First-principles data

| formula | symmetry | system | method | remark | result |
|---|---|---|---|---|---|
| Cd3S2Se | R3m, rhombohedral | - | DFT-r2SCAN | - | a-axis length 4.218 Å; lattice parameter c 30.96 Å; volumetric mass density 5.015 g/cm^3; avg. NN distance r_NN 2.563 Å |
| Li5PS | P4/mmm, tetragonal | - | DFT-PBEsol | - | static dielectric constant 14.6 |
| GaHg2NaSSe3 | Cm, monoclinic | - | DFT-r2SCAN | - | volume 27.2 A^3/atom |
| CaMg | Pnma, orthorhombic | - | DFT-r2SCAN | - | volume 31.2 A^3/atom |
| Cr3MgSe8V | R3m, rhombohedral | - | PET-OMat-S (machine-learned potential) | - | c44 18.55 GPa; Voigt-Reuss-Hill Poisson ratio ν_VRH 0.309; v_L (polycrystal) 3.891 km s⁻¹; S-wave velocity of the polycrystalline material 2.046 km s⁻¹; Debye temperature (elastic) 243.4 K |
| C16H8O3 | P2_12_12_1, orthorhombic | - | rVV10 | - | calculated min. direct gap 2.775 eV |
| C5H4N2O3Se2 | P-1, triclinic | - | HSE06+D3 | doubtful | directionally averaged hole effective mass (harmonic mean) 2.983 m_e |
| C20H8Cl4N2 | P21/c | at 1 GPa | r2SCAN+D3(BJ) | - | a-axis length 3.738 Å; lattice parameter b 11.93 Å; lattice parameter c 16.78 Å; volumetric mass density 1.873 g/cm^3; avg. NN distance r_NN 1.273 Å; distance from chlorine to the closest atom in its first coordination shell 1.715 Å |
| BeAg2SiTe3S | P1 | - | PET-OMat-S (machine-learned potential) | - | formation energy per atom -0.24 eV/atom |
| Ga4H4Li3Rb | Pm, monoclinic | - | PET-OMAD-S (machine-learned potential) | - | formation energy per atom -0.19 eV/atom |
| AsAu3BiNa2Rb | R3m, rhombohedral | - | DFT-r2SCAN | doubtful | CBM effective mass 0.15 m_e |
| Cu2Si2Zn | C2/m, monoclinic | +2% biaxial strain in the (001) plane, other dimensions held | MACE-MPA-0 (machine-learned potential) | - | strain-induced change in total energy 7.668 meV atom⁻¹; mean in-plane stress (negative in compression) 3.876 GPa |